Computed values

zinc blende Al0.67Sc0.33N doped with 16.7% La on the cation sites (unstressed, disorder represented by a single Al24Sc16La8N48 quasirandom cell) was studied in PBEsol (remark: not checked against measurements), where its a equals 4.707 Å. polar orthorhombic (Pca21) HfO2 with Y on 18.8% of the cation sites and compensating vacancies on 4.69% of the O sites (stress-free, one quasi-random Hf26Y6O61 cell) was studied in r²SCAN+rVV10 (remark: the polar phase is strongly distorted), where its a equals 5.206 Å, its lattice parameter b equals 5.096 Å and its cell length c equals 5.120 Å. a SrTiO3–SrZrO3 perovskite superlattice with (001) orientation (1 and 1 cation planes in turn, stress-free, space group Pc, pseudocubic axes a ≤ b) was studied in PBEsol (remark: not checked against measurements), where its lattice constant a equals 3.999 Å, its b equals 3.999 Å, its unit-cell dimension c equals 3.998 Å, its formula unit volume Vfu equals 63.94 Å3, its average bond angle at anions shared by neighboring octahedra equals 161.9 ° and its maximum deviation of the cell angles from 90° equals 0.1 °. Within r2SCAN, Mg3Hg in P63/mmc is found to have a lattice constant a of 4.817 Å and a cell length c of 8.607 Å. Measurements on it find a = 4.83, c = 8.62 Å (Na3As type). Within r2SCAN, layered hexagonal GaN alloyed with Mg and Nb (33.3% and 16.7% of the cation sublattice, respectively), flat layers imposed (unstressed, disorder represented by a single Ga24Mg16Nb8N48 quasirandom cell) (remark: not checked against measurements) is found to have an a of 3.471 Å and a cell length c of 4.458 Å. Within LDA, (Al + Ta)-doped rutile TiO2 (8-f.u. cell, Ti sites substituted with 1 Al and 1 Ta) (lowest-energy configuration found, (110) film under +2% biaxial strain, space group P1, ideal rutile axes with a ≤ b) (remark: not checked against measurements; for one orientation of the dopants) is found to have a lattice constant a of 4.576 Å, a b of 4.578 Å, a unit-cell dimension c of 2.987 Å, a formula unit volume Vfu of 31.27 Å3 and a maximum deviation of the cell angles from 90° of 2.0 °. anatase TiO2 with 2 B for Ti and 1 O vacancy in 12 formula units (lowest arrangement found, stress-free, space group P1, the ideal anatase cell's axes a ≤ b) was studied in LDA (remark: not checked against measurements), where its lattice constant a equals 3.746 Å, its b equals 3.766 Å, its unit-cell dimension c equals 9.471 Å, its formula unit volume Vfu equals 33.39 Å3 and its maximum deviation of the cell angles from 90° equals 1.6 °. Within LDA, wurtzite GaN with Mg on 4.17% of the cation sites and Zr on 4.17% of the cation sites (stress-free, one quasi-random Ga44Mg2Zr2N48 cell) (remark: not checked against measurements) is found to have an a of 3.178 Å and a cell length c of 5.154 Å. wurtzite AlN co-doped with In (4.17% of cation sites) and Gd (4.17% of cation sites) (unstressed, disorder represented by a single Al44In2Gd2N48 quasirandom cell) was studied in HSE06 (remark: not checked against measurements), where its a equals 3.155 Å and its cell length c equals 5.032 Å. Within LDA, GaN:Lu (8.33 cat%), layered hexagonal structure with the layers fixed flat (on a wurtzite-phase (0001) template at -1% epitaxial strain, single quasirandom Ga44Lu4N48 supercell) (remark: not checked against measurements) is found to have an a of 3.163 Å and a cell length c of 5.167 Å. Within r²SCAN+rVV10, wurtzite GaN with Mg on 16.7% of the cation sites and Si on 16.7% of the cation sites (stress-free, one quasi-random Ga32Mg8Si8N48 cell) (remark: not checked against measurements) is found to have an a of 3.165 Å and a cell length c of 5.124 Å. wurtzite Al0.83Sc0.17N with Y on 16.7% of the cation sites (stress-free, one quasi-random Al32Sc8Y8N48 cell) was studied in r2SCAN (remark: not checked against measurements), where its a equals 3.311 Å and its cell length c equals 5.092 Å.